crystal & symmetry & method & result \\
\hline
ZrTa2Pd3Zn6 & Imm2 & r2SCAN+rVV10 & electronic DOS in a window of about ±0.4 eV centered on the Fermi energy 0.292 states/eV per atom \\
Ca₄La₄IrRu & I4/mmm & DFT-PBEsol & electronic DOS in a window of about ±0.4 eV centered on the Fermi energy 0.961 states/eV per atom; G_VRH 18.65 GPa; VRH Young's modulus 48.22 GPa; maximum zone-centre phonon frequency ω_max of the modelled cell 216.6 cm^-1; ν_H 0.293; speed of sound (longitudinal, polycrystalline) 3.641 km/s \\